Calculated properties

1. K₃SbO₃ (space group I-43m): GGA-PBEsol E_form -1.56 eV per atom
2. LiAuS (space group P63/mmc): HSEsol computed min. direct gap 0.212 eV
3. AuIn (space group Cmmm), at 3 GPa: GGA-PBE DOS near EF (about ±0.2 eV) 0.266 states/eV per atom, mean Fermi velocity ⟨vF⟩ 13.12 10⁵ m/s
4. La₂Pd₂ZnSn (space group Pc), -2.4% biaxial strain in the (100) plane: GGA-PBEsol longest La bond length in the first coordination shell 3.951 Å, strain perpendicular to the (100) plane 3.834 %
5. Fe2ZrWO8 (space group Amm2): r²SCAN (remark: not the ground state; doubtful: it includes the strain energy of another functional's geometry) E_form -2.17 eV per atom
6. ordered SnS₀.₅Se₀.₅ (space group Amm2), on the lattice of Pb2SSe: rev-vdW-DF2 (remark: doubtful) hole effective mass (harmonic mean over directions) 0.134 m_e
7. wurtzite CdSe: GGA-PBEsol lowest optical phonon frequency at Γ (imaginary shown as negative) 32.99 cm^-1
8. Sn3Si3N8 (space group Pm), +2.4% biaxial strain in the (010) plane, other dimensions held: GGA-PBEsol (remark: doubtful) hole effective mass (harmonic mean over directions) 1.913 m_e
9. HfTi₅C₃N₃ (space group Cm), +2.4% biaxial strain in the (100) plane: r²SCAN atomic volume 10.6 Å³ per atom
10. CrGaS₂Cl₂ (space group Pmm2): DFT-LDA (remark: doubtful: it includes the strain energy of another functional's geometry) E_form -1.00 eV per atom
11. trigonal K₂GeF₆, +0.75% uniaxial strain along [0001]: GGA-PBEsol average lateral strain -0.122 %
12. ordered Si₀.₅Ge₀.₅ (space group Pmna), +3% shear strain between [100] and [010]: B3PW91 (remark: doubtful: the k-points may have missed a band edge, or a crossing of bands) computed band-gap energy 1.40 eV [expt.: Si0.5Ge0.5 (alloy, amorphous): optical gap = 1.43 eV (film, hydrogenated a-Si,Ge:H, about 50 at.% Ge, magnetron sputtered, Tauc plot)]